Computed values

| Crystal | System | Method | C-H bond length in the transition state (breaking bond) [Å] | Imaginary frequency of the transition state (magnitude, rigid slab) [cm⁻¹] | net Bader charge on the adsorbate in the activated complex [e] | ZPE correction to Ea,fwd [eV] |
|---|---|---|---|---|---|---|
| the reaction CH3CCHC(CH2)O* → CH3CCHC(CH)O* + H* on Mo(321) | - | rev-vdW-DF2 | 1.58 | 1019 | -2.14 | -0.18 |
| the reaction Ru(hfac)* → Ru(CF3C(O)CC(CF3)O)* + H* on Ru(0001) | hfac: hexafluoroacetylacetonate | rev-vdW-DF2 | 1.58 | 860 | -1.10 | -0.17 |